DFT results

* ZnBiAsSe (R3m): PET-OMat-S (machine-learned potential) (remark: doubtful: the cell is unstable against strain in DFT) elastic constant C11 68.57 GPa, elastic constant C12 26.55 GPa, elastic constant C13 12.34 GPa, elastic constant C33 25.05 GPa, elastic constant C44 -5.82 GPa
* Cu2OSe (#122): PET-OMat-S (machine-learned potential) elastic constant C11 92.02 GPa, elastic constant C12 91.96 GPa, elastic constant C13 97.14 GPa, elastic constant C33 118.1 GPa, elastic constant C44 -23.17 GPa
* Pb4PtS4Se (#166): r2SCAN elastic constant C11 -290.7 GPa, elastic constant C12 437.5 GPa, elastic constant C13 57.46 GPa, elastic constant C33 83.41 GPa, elastic constant C44 1.84 GPa
* Au3Zn (#139): HSE06 (remark: doubtful: the cell is unstable against strain in DFT) elastic constant C11 134.8 GPa, elastic constant C12 143.2 GPa, elastic constant C13 129.2 GPa, elastic constant C33 153.5 GPa, elastic constant C44 31.49 GPa